With r2SCAN-D4//ωB97X-D3(BJ), we obtain for the gas-phase dissociative ionization e⁻ + Ga(CH2SiMe3)Cl2 → GaCl2 + CH2SiMe3⁺ (rearranged) + 2 e⁻ (remark: not checked against measurements) a thermochemical threshold at 0 K of 9.62 eV.
With rev-vdW-DF2//r2SCAN+rVV10, we obtain for the reaction N-H* + SiMe3(NEt2) → N-SiMe3* + HNEt2 (first ligand exchange) on β-Si3N4(0001) with 6.0 NH2 and 6.0 NH per nm² (1.50 nm² cell) (remark: r2SCAN+rVV10 missed its lab check on barriers; a higher saddle may lie on the way; the by-product is still bonded) an Eb,rev referenced to the adsorbed products of 0.06 eV.